According to DFT-LDA, the (100) surface of La6ZnIn in I4/mmm (13.2 Å film) (remark: doubtful: it includes the strain energy of another functional's geometry) has a γ_surf of 0.83 J/m².
According to DFT (PBEsol), the (110) surface of ScNbCo2 in P4/mmm (8.6 Å film) has a γ_surf of 1.72 J/m².
At the hybrid DFT (HSE06) level, the Hf5NbFe4(101) surface in P4/mmm (t_film = 12.2 Å) (remark: doubtful: it includes the strain energy of another functional's geometry) shows a γ_surf of 2.92 J/m².
According to DFT (PBEsol), the (100) surface of Pt3Pd7 in C2/m (6.9 Å film) has a γ_surf of 2.18 J/m².